Computed values

## Mg₂CoO₄ (Fd-3m)
r2SCAN+U results
convex hull distance ΔE_hull: 138 meV atom⁻¹
theoretical density: 3.96 g cm⁻³